We ran HISS on a near-interface Si dangling bond with three Si back-bonds at HfO2/Si(001) (0.6 Å into the Si from interface 1, the upper (001) face of Si against HfO2, total charge 0, reaction: Si-H + HF → Si-F + H2) (remark: one path at one site in one model; an end point may not be fully relaxed; more than one step, with one saddle converged; not checked against measurements) and found that its E(TS) w.r.t. isolated passivated site (q = 0) + gas-phase HF is 1.64 eV. When a Si dangling bond (backed by three O) near the interface of SiO2 on Si(110) (4.3 Å into the amorphous SiO2 from interface 2, total charge 0, reaction: Si-H + HF → Si-F + H2) is calculated with HISS (remark: one path at one site in one model; not checked against measurements), the E(TS) w.r.t. isolated passivated site (q = 0) + gas-phase HF is 1.59 eV, the product-state energy referenced to the isolated neutral passivated defect and gaseous HF is -1.19 eV and the asymptotic reaction energy (separated reactants to separated products) is -1.32 eV.